1. amorphous In-Ga-Zn oxide (In:Ga:Zn = 3:2:1), In atom (bonded to 5 O; 2.83 Å from the defect) at interstitial H (charge +1; as a hydroxyl; nearest metals Ga at 2.5 Å, In at 2.6 Å, In at 2.8 Å, In at 3.1 Å and In at 3.3 Å): LAK on r2SCAN geometries (remark: such values missed their lab check, which had only other elements; a learned potential made the glass) ¹¹⁵In nuclear quadrupole coupling constant (C_Q) 109 MHz
2. aqueous-phase oxidation of the Ge-Ge bond of GeH₂(OH)-GeH₃ (Ge cluster model) by H₂O₂ + F⁻, 3 extra waters included explicitly, relative to the preassociated etchant at 1 M, single-step oxidation path: PBE0-D3(BJ)/SMD//B3LYP-D4 (remark: this method missed its lab check; ωB97M-V's barriers for Ge and SiGe are far above those from measured etch rates) ΔG‡ at 25 °C (maximum rise in G from the reactants or any prior minimum) 116.7 kJ mol⁻¹, log10(k_Eyring/s⁻¹) per bond at 25 °C with 1 mol/L pre-associated etchant -7.6
3. reaction CoCp2(g) + CH3OH(g) → Co(s) + 2 CpH(g) + HCHO(g): r2SCAN+rVV10//rev-vdW-DF2 (remark: this method missed its lab check, putting depositions too far uphill) ZPE-uncorrected reaction energy (electronic energies only) 1.06 eV, free energy of reaction, ΔGr, at 200 °C and a partial pressure of 1 bar for each gas 0.22 eV, free energy of reaction, ΔGr, at 300 °C and a partial pressure of 1 bar for each gas 0.07 eV, free energy of reaction, ΔGr, at 400 °C and a partial pressure of 1 bar for each gas -0.08 eV
4. HfZrO4 (space group Pc), Y on Zr's site, polar orthorhombic phase, Hf and Zr in alternate (001) planes, charge 0, spin 1/2, about C1 symmetry, nucleus: Hf with 7 O at 2.09 to 2.24 Å, 2.11 Å from the atom with the most spin: HSE06 (remark: a lower, rearranged state exists; the isotropic part lacks core polarization) ¹⁷⁷Hf A-tensor eigenvalue of smallest magnitude -18.1 MHz, intermediate-magnitude principal value of the ¹⁷⁷Hf hyperfine tensor -18.5 MHz, ¹⁷⁷Hf A-tensor eigenvalue of largest magnitude -20.2 MHz
5. freestanding (100)-oriented film of GeO₂ in the α-PbO₂ structure (Pbcn, 6 cation layers thick), hkl in the 4.3 × 5.3 × 4.8 Å cell setting, 1 H₂O/25 Å² adsorbed on each face: r2SCAN+rVV10 (remark: not checked against measurements) mean Bader charge of the cations in cation layer 1, counted inward from the surface and averaged over the two faces 2.52 e, mean Bader charge of the cations in cation layer 2, counted inward from the surface and averaged over the two faces 2.58 e, mean Bader charge of the cations in cation layer 3, counted inward from the surface and averaged over the two faces 2.58 e
6. monoclinic HfO₂ (space group P2₁/c), vanadium substitutional on Hf, charge -2, spin 3/2, about C1 symmetry, nucleus: O with 2 Hf at 1.98 to 2.06 Å and 1 V at 2.15 Å, 2.15 Å from the atom with the most spin: PBEsol on HSE06 geometries Fermi contact hyperfine coupling a_iso of ¹⁷O 3.25 MHz, ¹⁷O anisotropic HFCC A_aniso (A∥ = A_iso + 2A_aniso) -0.33 MHz, quadrupolar coupling constant χ of oxygen-17 -1.10 MHz, atomic spin population (Voronoi partitioning) 0.034 electrons
7. GaF₃(011̄2) with one added GaF₃ unit, ligand transfer F* + HCl → Cl* + HF, which hands Cl to the added Ga atom (originally bonded to 6 F), surface area of 2.01 nm² per cell: ωB97M-V//r2SCAN+rVV10 (remark: r2SCAN+rVV10 missed its lab check on barriers; a barrierless path may exist; a surface atom is also pulled from its site; the saddle may be that of another motion) E(TS) − E(adsorbed state) 0.41 eV, ΔETS (relative to the separated reactants) 0.15 eV, reverse activation barrier relative to the adsorbed products 1.43 eV
8. Ir(C2H4)2Cp adsorbed on Ir(111) precovered with 5.6 NH per nm², in-plane cell area 1.61 nm²: rev-vdW-DF2 (remark: the search may have missed a lower arrangement of the layer) longest iridium-carbon bond length in the adsorbate 2.31 Å, d_max(C-C) within the adsorbate 1.44 Å